Task: estimate the DFT-PBEsol result for VAl5 [P6322].
Answer: magnetic moment 0.05 Bohr magnetons per atom

Q: What does rMS-RPBEl give for a (110) slab of Zn2CuTa (about 8 Å thick, with Au for the outermost Cu)?
A: The computed Eg is 0.00 eV.

Q: What does BLYP give for an ordered PbSe0.5Te0.5(100) slab [I41/amd, #141] (6.3 Å film)?
A: The CBM depth below vacuum is 2.95 eV.

Task: estimate the DFT-r2SCAN result for NbTa2Hf9O3 [P-3m1, #164].
Answer: ρ 13.45 g/cc, average nearest-neighbor distance ⟨dNN⟩ 2.396 Å, a-axis lattice constant 6.260 Å, lattice constant c 7.672 Å, average bond length from Nb to its 12 closest atoms 3.135 Å and average bond length from Ta to its 12 closest atoms 3.129 Å